interstitial Na near the interface of amorphous Al2O3 on amorphous InGaZn4O7, 1.4 Å into the amorphous Al2O3 from interface 1, bonded to 6 O at charge +1 by HISS (remark: one site in one model; shallow levels aren't counted) -> stable charge q between the valence and conduction band edges of a-InGaZn₄O₇ 1 e